Computed values

Within rev-vdW-DF2, the elementary step SiF2I2* → SiF2I* + I* on the Si-terminated ZrSi2(021) surface, axes c < a < b (remark: this method missed its lab check; the saddle has no imaginary mode on a rigid slab; the saddle is mainly another motion than the bond's breaking) is found to have an activation barrier from the adsorbed reactant of 0.02 eV and an energy of the transition state relative to the gas-phase reactant of -0.58 eV.
Re dissolved in NbSi2 [P6_222] (Δμi ≤ 0 and vacancy E_f ≥ 0 as the only bounds on the rich limits, no limits from other compounds) was studied in RPBE on r2SCAN geometries (remark: not checked against measurements), where its equilibrium activation energy of diffusion as an interstitial, from its most stable site (Nb-rich) equals 4.23 eV and its equilibrium activation energy of diffusion as an interstitial, from its most stable site (Si-rich) equals 5.81 eV.
Within DD-PBE0 on HSE06 geometries, Mg on Ga's site next to interstitial F in wurtzite GaN [P63mc] (charge -1, spin 1/2, about Cs symmetry, nucleus: N with 3 Ga at 1.89 to 1.95 Å, with the most spin) is found to have an isotropic ¹⁴N hyperfine coupling a of 29.7 MHz, an axial ¹⁴N hyperfine coupling b (A∥ = a + 2b) of 38.0 MHz, a quadrupole coupling eQVzz/h of ¹⁴N of 3.91 MHz and a net spin on the atom (in its Voronoi cell) of 0.783 electrons.
Within DD-PBE0 on r2SCAN geometries, a single Au impurity atom in fluorosilicate glass (FSG) (SiOF) with 7% F (mean of per-cell minimum-energy sites) (remark: not checked against measurements; the glass is a bond-switching model) is found to have a transition level above valence band (+2/+1) of 1.56 eV, a transition level above valence band (+1/0) of 6.08 eV and a transition level above valence band (0/-1) of 7.51 eV.
Within DFT-r2SCAN, an Y atom inserted into amorphous In2O3 (q = +3 e, averaged over the simulation cells) (remark: not checked against measurements; a learned potential made the glass) is found to have a barrier to migrate 10 Å from its lowest site of 3.69 eV.
Within DFT-HSE06, the Hf_Al–Si_Al complex in theta-Al2O3 (charge -1, spin 1/2, on the Al site with 4 O at a mean 1.77 Å and the Al site with 6 O at a mean 1.93 Å, about Cs symmetry, nucleus: O with 4 Al at 1.81 to 1.99 Å, 4.21 Å from the atom with the most spin, mean of 2 alike) is found to have an isotropic ¹⁷O hyperfine coupling a of -20.3 MHz, an axial ¹⁷O hyperfine coupling b (A∥ = a + 2b) of -1.90 MHz, a quadrupole coupling eQVzz/h of ¹⁷O of -0.92 MHz, a field-gradient asymmetry η of 0.19, a net spin on the atom (in its Voronoi cell) of 0.019 electrons and a net s spin on the atom (in its PAW sphere) of 0.002 electrons.
Within r2SCAN on HSE06 geometries, the Ga_Hf–W_Hf complex in ordered Hf0.5Zr0.5O2 [Pc] (polar orthorhombic phase, Hf and Zr in alternate (001) planes, charge -1, spin 1, about C1 symmetry, nucleus: O with 1 W at 1.99 Å and 2 Zr at 2.03 to 2.14 Å, 1.99 Å from the atom with the most spin) (remark: in a test radical the isotropic part was over 25% off the all-electron value) is found to have an isotropic ¹⁷O hyperfine coupling a of -1.96 MHz and an axial ¹⁷O hyperfine coupling b (A∥ = a + 2b) of 2.40 MHz.
Within DFT (LDA), rutile TiO2 with 1 In for Ti and 1 Sb for Ti in 16 formula units (lowest arrangement found, stress-free, space group Fmm2, the ideal rutile cell's axes a ≤ b, single domain at 0 K and fixed strain) (remark: the same calculation in r2SCAN+rVV10 missed its lab check; the rutile cell can't hold a distortion that may lower it; a very soft mode makes the permittivity uncertain along one axis; functionals disagree over twofold along one direction; functionals disagree on whether it's polar; the cell is polar, so this may be a frozen ferroelectric's response; undoped rutile TiO2 comes out much too soft) is found to have a mean static permittivity of 790, a static permittivity along a of 990, a static permittivity along b of 990 and a static permittivity along c of 402.
Within DFT-r2SCAN, ruthenium at the coincidence-lattice interface of molybdenum (110) with the nitrogen-terminated (0001) face of WC-type TaN (areal solute density 1/1.05 nm⁻², commensurate 15:14 surface cells, θ = 0.4°, ε(TaN) = 1.4%, -0.7%) (remark: not checked against measurements; an idealized interface, with no sites tried inside the TaN; the fracture surfaces are metastable) is found to have a free-surface segregation energy from a substitutional site in bulk Mo (negative if bound) (solute on the TaN fracture surface) of 0.23 eV.
Within ωB97M-V/SMD//B3LYP-D4 with no outer waters, the [Cu(C3H5O3)(H2O)2] species in an aqueous medium (distorted T-shaped, singlet, ligand bound by 1 carboxyl O, protonated at alcohol O; ligand, in any protonation state: L-lactate) is found to have an intrinsic atomic orbital charge on Cu of 0.73 e, an intrinsic atomic orbital charge on the L-lactate ligand of -0.78 e, a mean intrinsic atomic orbital charge per water ligand of 0.02 e and an intrinsic atomic orbital charge on the most positive H of 0.442 e.
A Co atom (bonded to N and 3 C, and to 3 Ru of the surface) of intact adsorbed Co(CO)3(NO) on (2×2)-O_hcp/Ru(0001) at θ_O = 0.25 (adsorbed at an areal density of 0.99/nm²) was studied in PBEsol ΔSCF on r2SCAN+rVV10 geometries (remark: its lab check passed, but had no case like this; its calibration, in a metal, may not carry over; less sure for a transition metal in a compound), where its core-level Co 2p3/2 binding energy (from the Fermi level, calibrated to one measured line) equals 779.87 eV.
bare NiAl(110) following nitrogen adsorption, 4.3 × 10¹⁴ cm⁻² N added (surface unit cell of 0.92 nm²) was studied in r2SCAN+rVV10 (remark: a rebuilt layer, which a real surface needn't reach), where its number of broken back bonds in the cell equals 28.
Within PW6B95-D3(BJ)//ωB97X-D3(BJ), the reactant complex of the gas-phase reaction Ru(C2H5)Cp(CO)2 + Si(NH2)(OSiH3)3 → Ru(NHSi(OSiH3)3)Cp(CO)2 + C2H6 (singlet; second reactant: a molecular model of an amino group on oxide; surface modeled: silicon oxynitride) (remark: not checked against measurements) is found to have an enthalpy at 298 K relative to the separated reactants of -31.4 kJ/mol.
Within DFT-HSE06, an unsaturated bond on a Ga atom bonded to three N atoms, close to the interface of Al2SiO5 on GaN(0001) (0.9 Å into the GaN from interface 1, the Ga face, (0001), of GaN against Al2SiO5, total charge 0, reaction: Ga-H + H′2 → Ga-H′ + HH′) (remark: one path at one site in one model; not checked against measurements) is found to have an energy of the initial state relative to the neutral passivated site alone and H2 in the gas of 1.04 eV, an energy of the transition state relative to the neutral passivated site alone and H2 in the gas of 1.98 eV and an energy of the final state relative to the neutral passivated site alone and H2 in the gas of 1.31 eV.
Within RPBE//r2SCAN+rVV10, the etch step (*Ge)GeI3 + I(g) → *Ge• + GeI4(g) (I• breaking the last Ge-Ge back bond) on Ge(111), with one H on each top Ge atom (1.25 nm² cell) (remark: r2SCAN+rVV10 missed its lab check on barriers; a barrierless path may exist; other bonds change too; semilocal DFT tends to lower or remove radicals' barriers; without the halogen atom's spin-orbit coupling) is found to have a transition-state energy (relative to the separated reactants) of 0.50 eV.
the second transition state in the aqueous oxidation of the Si-Ge bond of SiH(OH)2-GeH3 (a cluster model of SiGe) by H2O2 with NH3 (3 further explicit waters, etchant at 1 mol/L, its parts already together, multistep oxidation; at this point: Ge-O forms, Si-Ge breaks, O-O breaks and 2 H transfers) was studied in ωB97M-V/SMD//B3LYP-D4, where its Si-Ge Wiberg bond order (bond to the leaving group) equals 0.65, its intrinsic atomic orbital charge on the central Si equals 1.37 e and its intrinsic atomic orbital charge on the leaving Ge equals 0.10 e.
Within r2SCAN+rVV10, the Pt(111)/wz-Al0.67Sc0.33N(0001)/Pt(111) heterostructure under short-circuit conditions (t = 8 cation planes, chain-ordered alloy with zigzag chains of the less abundant cation, fcc Pt lattice-matched to the film by strain, abrupt single-domain model, 1 ML W replacing the outermost electrode plane at the top interface, P away from the top interface) (remark: not checked against measurements) is found to have an out-of-plane zero-field polarization of the structure in the film's middle (counted from the layered hexagonal structure) of 114.3 μC/cm², an electric displacement field in the film's middle of 118.9 μC/cm², an out-of-plane strain in the film's middle (relative to the bulk at the same in-plane lattice) of 1.1 % and a mean out-of-plane polar cation-anion offset in the bulk of 0.50 Å.
Within HSE06 on r2SCAN geometries, an O atom (bonded to 3 Ga; 2.57 Å from the defect) at two interstitial H from a split H2 (charge 0; as one H on metal and a hydroxyl; the metals nearest to either H are Ga at 1.6 Å, Ga at 2.4 Å, Ga at 2.5 Å, Zn at 2.8 Å and Ga at 3.0 Å) in amorphous oxide of Ga and Zn in the atomic ratio 5:1 (remark: such values missed their lab check; a learned potential made the glass) is found to have a quadrupole coupling C_Q of ¹⁷O of 4.45 MHz.
The Si_Hf–Li_i complex in monoclinic HfO2 (charge 0, spin 1/2, about C1 symmetry, nucleus: O with 1 Li at 2.04 Å and 3 Hf at 2.10 to 2.15 Å, 2.87 Å from the atom with the most spin) was studied in PBEsol on HSE06 geometries (remark: this charge is never the stable one), where its isotropic ¹⁷O hyperfine coupling a equals -30.9 MHz, its axial ¹⁷O hyperfine coupling b (A∥ = a + 2b) equals -5.09 MHz, its quadrupole coupling eQVzz/h of ¹⁷O equals 1.06 MHz and its net spin on the atom (in its Voronoi cell) equals 0.045 electrons.
Mo replacing W at the coincidence heterointerface of the tetragonal polymorph of WSi2, (110) face, and the Ti-terminated (111) face of TiN (most favorable segregation site, 1 solute per 0.71 nm², supercell with 4:9 surface cells, rotation angle 0.2°, in-plane strains in TiN of 1.2% and 0.4%) was studied in DFT-r2SCAN (remark: an idealized interface, with no sites tried inside the TiN), where its shortest Mo-Ti distance from the solute equals 2.53 Å, its shortest Mo-Si distance from the solute equals 2.57 Å, its shortest Mo-W distance from the solute equals 3.21 Å, its Bader charge of the Mo solute equals -0.13 e, its Hirshfeld magnetic moment of the Mo solute equals 0.00 μB and its Voronoi volume of the Mo solute equals 14.4 Å³.
P in place of Sc at the Al3Sc(111)/SiC(111) (3C polytype, Si-terminated) coincidence interface (areal solute density 1/1.16 nm⁻², commensurate 4:13 surface cells, θ = 13.9°, ε(SiC) = 4.1%, 4.1%) was studied in RPBE (remark: not checked against measurements; an idealized interface, with no sites tried inside the SiC), where its segregation energy from a substitutional site in bulk Al3Sc (negative if bound) (most stable site) equals -1.80 eV.
An O atom (neighbours Ga at 1.85 Å (which has 4 O), Ga at 1.89 Å (4 O), In at 2.13 Å (5 O); 2.38 Å from the defect) at an O vacancy (charge +2; the missing O was bonded to 1 In and 2 Ga; nearest metals Ga at 1.9 Å, In at 2.2 Å, Ga at 2.3 Å, Ga at 3.2 Å and Ga at 3.3 Å) in amorphous oxide of In and Ga in the atomic ratio 1:5 was studied in DFT-r2SCAN (remark: such values missed their lab check; a learned potential made the glass), where its quadrupole coupling C_Q of ¹⁷O equals 6.61 MHz and its field-gradient asymmetry η equals 0.20.
The recoil ejection of Cl from the surface of HCl-modified H:Si(100)-(2×1) (2.5 added HCl/nm², originally one H per dimer atom) (kick along the outward normal to the Cl atom, which has 1 Cl-Si bond to the surface and is outermost, 1.18 nm² cell at 0 K, one trajectory after a recoil of 4.792 eV, the departing fragment being the kicked atoms with any ligands that hung on them, less any that have broken away) was studied in r2SCAN molecular dynamics, where its rise of the departing fragment (at 10.2 fs) equals 0.51 Å, its rise of the departing fragment (at 22.09 fs) equals 1.04 Å, its rise of the departing fragment (at 35.26 fs) equals 1.51 Å, its rise of the departing fragment (at 57.26 fs) equals 2.03 Å, its rise of the departing fragment (at 118.86 fs) equals 2.52 Å and its rise of the departing fragment (at 190.52 fs) equals 3.02 Å.
Within rev-vdW-DF2//r2SCAN+rVV10, the reaction Cd* + 2 F* + 2 pyridine(g) → Cd vacancy + CdF2(py)2(g) (py = pyridine) at a top Cd atom (originally bonded to 7 F) on (111) CdF2 surface (surface unit cell of 1.50 nm²) (remark: not checked against measurements) is found to have an overall reaction energy per atom removed of 2.13 eV.